First-principles data

KGdCo2O6 (P4/mmm) was studied in DFT-PBEsol, where its density of states within about 0.2 eV of the Fermi energy equals 0.696 states/eV per atom, its degree of spin polarisation around E$_{F}$ equals -57.18 % and its maximum atom-resolved spin moment equals 6.786 μB.